{"compound": "GaInZnO4", "space_group": "R3m", "system": "point defect Sn_In, ordered cell, defect charge +1, defect density 1e20 cm⁻³, scattering by free carriers not included", "method": "PBEsol (partly with r2SCAN force constants) + T-matrix and Boltzmann transport", "remark": "the same calculation in r2SCAN missed its lab check on dopants that give free carriers; the defect's scattering is probably a little low; the real, disordered material conducts heat much less well", "average inverse phonon lifetime due to defects at 0.5 THz [ns⁻¹]": 0.0035, "average inverse phonon lifetime due to defects at 1 THz [ns⁻¹]": 0.046, "average inverse phonon lifetime due to defects at 1.5 THz [ns⁻¹]": 0.19, "average inverse phonon lifetime due to defects at 2 THz [ns⁻¹]": 0.53, "average inverse phonon lifetime due to defects at 3 THz [ns⁻¹]": 15, "average inverse phonon lifetime due to defects at 4 THz [ns⁻¹]": 15}